Simulation summary

compound	case	method	remark	highest filled level relative to the wurtzite phase's (aligned at the anions) [eV]	lowest empty level relative to the wurtzite phase's (aligned at the anions) [eV]
rock salt Al0.83Sc0.17N with compensating vacancies on 2.08% of the cation sites and compensating vacancies on 2.08% of the N sites	stress-free, one quasi-random Al39Sc8N47 cell	HSE06 on r2SCAN+rVV10 geometries	not checked against measurements	-0.14	0.32